First-principles data

[SevenNet-l3i5 (machine-learned potential)] orthorhombic Ni11AsSi4 (space group No. 38), pair in the close arrangement: E_int of the pair (< 0 for attraction) = 0.014 eV
[SevenNet-l3i5+D3(BJ) (machine-learned potential)] triclinic Hf2ZrTiAsS7 (space group No. 1), mid pair (remark: doubtful): E_int of the pair (< 0 for attraction) = 0.035 eV